DFT results

formula & case & theory & remark & log10 of the forward rate per vacant site (s⁻¹) from the gas at a reactant partial pressure of 1 Torr and 25 °C & log10 of the forward rate per vacant site (s⁻¹) from the gas at a reactant partial pressure of 1 Torr and 250 °C & log10 of the forward rate per vacant site (s⁻¹) from the gas at a reactant partial pressure of 1 Torr and 600 °C & log10 of the elementary-step rate constant in s⁻¹ from the adsorbed state at T = 25 °C & log10 of the elementary-step rate constant in s⁻¹ from the adsorbed state at T = 250 °C & log10 of the elementary-step rate constant in s⁻¹ from the adsorbed state at T = 600 °C \\
\hline
Si(111) with a monolayer of H (one on each outermost Si atom) & etch step (*Si)Ge(OH)3 + HF(g) → *SiH + GeF(OH)3(g) (HF breaking the last Ge-Si back bond), in-plane cell area of 1.15 nm² & transition-state theory on HSE06-D3(BJ)//r2SCAN+rVV10 & r2SCAN+rVV10 missed its lab check on barriers & -24.6 & -13.3 & -7.2 & -22.9 & -7.9 & 0.1 \\
(101) surface of α-cristobalite SiO2 with a single-silanol density of 4.9 nm⁻² & etch step (*CH2)SiF2(CH3) + HF(g) → *CH3 + SiF3(CH3)(g) (HF breaking the last Si-C back bond), in-plane cell area of 1.63 nm² & transition-state theory on HSE06-D3(BJ)//r2SCAN+rVV10 with a ωB97M-V cluster correction & r2SCAN+rVV10 missed its lab check on barriers & -20.3 & -10.4 & -5.1 & -19.9 & -6.0 & 1.4 \\